Calculations on Ca2Ti3O8 (space group C2/m) with r2SCAN yield a crystal density of 3.66 g/cm^3, a decomposition energy (negative if stable) of 9 meV per atom and an atomisation energy per atom of 6.56 eV/atom.
Calculations on a (001) slab of Y3Ge2 (space group P4/mbm) (slab: large) with RPBE yield an O adsorption energy (RPBE) of -3.13 eV.
With r2SCAN+U, we obtain for a (001) slab of Ca2MoO4 (space group Pbca) a VBM depth below vacuum of 3.05 eV.
Calculations on a (211) slab of Th3Ni3As4 (space group I-43d) (no spin) with r2SCAN (remark: may be polar) yield a surface energy σ of 1.51 J/m^2.
With r2SCAN+rVV10, we obtain for a neutral indium vacancy (VIn) in KInTe2 (space group I4/mcm) a ΔM_tot per vacancy of 1 Bohr magnetons.
With r2SCAN+U, we obtain for CoHF3 (space group P21/c) an atomic volume of 10.6 Å3/atom.
Calculations on LiHf5Te10 (space group P-1) with r2SCAN+rVV10 yield a net magnetization of 0.00 μB/atom.
Calculations on In2SeS2 (space group I4_1md) with r2SCAN+rVV10 yield a net magnetization of 0.00 μB/atom.